When InAl4Bi2Sb3 (space group C2) is calculated with a photodiode's simulation (drift-diffusion, with HSE06's gap and carriers and r²SCAN's spectrum), the photodiode bandwidth is 59.88 GHz, the bandwidth-efficiency product is 42.83 GHz, the saturation current density is 25382.4 A/cm² and the quantum efficiency at 940 nm is 72 %.